First-principles data

Crystal  Space group  System  Theory  Remark  Result
Al₂Cu₃Y  P6/mmm, hexagonal  neutral nitrogen in an interstitial position (Nᵢ), relative to the pure elements, supercell of 36 atoms  PET-MAD-S 1.6 (machine-learned potential)  -  ΔE_f -0.83 eV
Al₄Rh₃Ru  Pmmm, orthorhombic  neutral ruthenium vacancy (VRu), relative to the pure elements, supercell of 32 atoms  hybrid DFT (HSE06)  doubtful: it includes the strain energy of another functional's geometry  ΔE_f 2.65 eV
pentaniobium trisilicide  Fmmm, orthorhombic  scandium atom occupying a niobium lattice site (ScNb) (4-fold site), 1 of 20 replaced  DFT (r2SCAN)  -  density of electronic states g(E) within roughly 0.4 eV on either side of the Fermi level 0.342 states/eV per atom
Ag₄Al₂La(100) slab  I4/mmm, tetragonal  film thickness 10.4 Å  MACE-MPA-0 (machine-learned potential)  -  surface energy σ 0.89 J/m2
H6Cu3NiO6Cl2  R-3m  neutral Cu vacancy, 36-atom cell  DFT (r2SCAN)  -  total spin magnetic moment of the cell 7 μ_B; maximum local spin moment 0.967 μ_B
C₂PSnTa₄(11-20) slab  P-6m2, hexagonal  film thickness 6.5 Å  DFT-PBEsol  -  workfunction 4.23 eV
Cs2Cu2Cd2SeS3  Cm  -  DFT (r2SCAN)  -  nearest-neighbor distance averaged over Se atoms 2.265 Å; nearest-neighbor distance averaged over S atoms 2.141 Å
SbSe₃Te₄Y₈  R-3m, rhombohedral  neutral carbon in an interstitial position (Cᵢ), supercell size: 32 atoms  DFT (r2SCAN)  -  maximum host-atom displacement 0.385 Å
Al₂IrRh₃W₂  I4mm, tetragonal  -  DFT-PBEsol  -  mean atomic volume 13.8 Å³/atom
Ga₅Ni₄Ru  P4/mmm, tetragonal  -  hybrid DFT (HSE06)  -  density of electronic states g(E) within roughly 0.2 eV on either side of the Fermi level 0.299 states/eV per atom
LaNiCu2  P-1  -  DFT-PBEsol  without LO-TO splitting  highest Γ-point phonon frequency 268 1/cm
Au₃Zr  Pmmn, orthorhombic  neutral gold vacancy (VAu) (site 1 of 2), supercell size: 32 atoms  DFT-PBEsol  -  density of electronic states g(E) within roughly 0.4 eV on either side of the Fermi level 0.462 states/eV per atom